First-principles data

Formula	Symmetry	Functional	net magnetic moment μ [μ_B/atom]
BaMgIrAl2	P4/mmm	r²SCAN	0.1
CaPtNpO6	P-31c	r²SCAN	0.1
CrCo2Os	Cmcm	r²SCAN	0.2
La2ScSn2	Immm	r²SCAN	0.0
Cu3GeO2(PO4)2	P2_1/m	r²SCAN	0.0
La3YMn4Si4	P4mm	r²SCAN	0.0
Co3Pt	Pmmm	r²SCAN	1.6
HfMn4P2	P4_2/mnm	r²SCAN	0.0
Sr3Ti2NbO9	P-3m1	r2SCAN+U	0.0
Li2LaNpO2Te2	P4mm	r²SCAN	0.0
Nb2MnPd9	P4/mmm	r²SCAN	0.0
Zr5ZnIn3	P63/mcm	r²SCAN	0.0